Calculated properties

According to r2SCAN+U and HSE06, doubly ordered perovskite NaNiO6WY has an electronic permittivity of 4.28, an ionic permittivity of 11.4, a refractive index of 2.07, a birefringence of 0.059, a reflectance below the gap of 0.121 and an electronic polarisability of 14.1 Å³ per formula unit.
According to r2SCAN+U and HSE06, TiV3O9 in Cc has an electronic permittivity of 4.65, an ionic permittivity of 23.0, a refractive index of 2.16, a birefringence of 0.072, a reflectance below the gap of 0.134 and an electronic polarisability of 26.3 Å³ per formula unit.
According to r2SCAN, takedaite (B2Ca3O6) has an electronic permittivity of 3.01, an ionic permittivity of 7.17, a refractive index of 1.74, a birefringence of 0.114, a reflectance below the gap of 0.072 and an electronic polarisability of 12.1 Å³ per formula unit.
At the HSE06 level, tetragonal AsBa2F2SbZn2 in P4mm, #99 shows an electronic permittivity of 7.36, a refractive index of 2.71, a birefringence of 0.751, a reflectance below the gap of 0.213 and an electronic polarisability of 29.6 Å³ per formula unit.
At the HSE06 level, rhombohedral Ca2O8SrV2 in R-3, #148 shows an electronic permittivity of 3.52, a refractive index of 1.88, a birefringence of 0.002, a reflectance below the gap of 0.093 and an electronic polarisability of 18.5 Å³ per formula unit.
At the PBEsol+U level, beta-CrO4P shows an electronic permittivity of 4.11, an ionic permittivity of 4.06, a refractive index of 2.03, a birefringence of 0.050, a reflectance below the gap of 0.115 and an electronic polarisability of 7.52 Å³ per formula unit.
At the r2SCAN and r2SCAN+rVV10 level, trigonal Bi2Se3 in P-3m1, #164 shows an electronic permittivity of 13.9, an ionic permittivity of 35.5, a refractive index of 3.73, a birefringence of 0.989, a reflectance below the gap of 0.333 and an electronic polarisability of 28.6 Å³ per formula unit. Experimentally, Bi2Se3 (R-3m) has an electronic permittivity of 29 (in the basal plane).
According to HSE06, CdZn3Te4 in P-43m has an electronic permittivity of 7.29, a refractive index of 2.70, a birefringence of 0.000, a reflectance below the gap of 0.211 and an electronic polarisability of 38.4 Å³ per formula unit.
At the r2SCAN and r2SCAN+rVV10 level, triclinic In2S3TeZn in P1, #1 shows an electronic permittivity of 6.42, an ionic permittivity of 3.46, a refractive index of 2.53, a birefringence of 0.043, a reflectance below the gap of 0.188 and an electronic polarisability of 28.1 Å³ per formula unit.
At the r2SCAN and PBEsol+U level, tetragonal Ag2NiO2Se2Sr2 in I4/mmm, #139 shows an electronic permittivity of 7.93, a refractive index of 2.82, a birefringence of 0.176, a reflectance below the gap of 0.226, an electronic polarisability of 27.1 Å³ per formula unit and a highest polar longitudinal frequency of 464 cm-1.
At the r2SCAN and r2SCAN+rVV10 level, K5Te3 in I4/m shows an electronic permittivity of 4.27, an ionic permittivity of 3.89, a refractive index of 2.07, a birefringence of 0.308, a reflectance below the gap of 0.121 and an electronic polarisability of 36.9 Å³ per formula unit.
At the HSE06 level, orthorhombic CaS4Sr3 in Cmmm, #65 shows an electronic permittivity of 4.28, a refractive index of 2.07, a birefringence of 0.001, a reflectance below the gap of 0.121 and an electronic polarisability of 26.1 Å³ per formula unit.
At the r2SCAN level, h-BN-type MgO shows an electronic permittivity of 2.82, an ionic permittivity of 4.06, a refractive index of 1.68, a birefringence of 0.004, a reflectance below the gap of 0.064 and an electronic polarisability of 1.99 Å³ per formula unit. When MgO (Fm-3m) is measured, the electronic permittivity is 3 (from n squared). When MgO (periclase, Fm-3m) is measured, the refractive index is 1.73 (single crystal, visible).
At the HSE06 level, orthorhombic In2O9Te3 in Pnma, #62 shows an electronic permittivity of 4.21, a refractive index of 2.05, a birefringence of 0.119, a reflectance below the gap of 0.119 and an electronic polarisability of 25.3 Å³ per formula unit.
At the HSE06 level, triclinic Cd(C2H6OS)2(SCN)2 in P-1, #2 shows an electronic permittivity of 2.79, a refractive index of 1.67, a birefringence of 0.204, a reflectance below the gap of 0.063 and an electronic polarisability of 28.7 Å³ per formula unit.
According to HSE06, tetragonal FTl in P4/nmm, #129 has an electronic permittivity of 4.32, a refractive index of 2.08, a birefringence of 0.035, a reflectance below the gap of 0.123 and an electronic polarisability of 5.10 Å³ per formula unit. As measured, FTl (Pbcm) has a refractive index of 2.055 (at 589 nm).